Calculated properties

PBEsol gives a neutral Ga vacancy defect (Vac_Ga) (4-fold site) in LaRuNiGa2 (P4/nmm) (supercell size: 30 atoms) an electronic density of states near the Fermi level (within about 0.4 eV) of 0.703 states/eV per atom.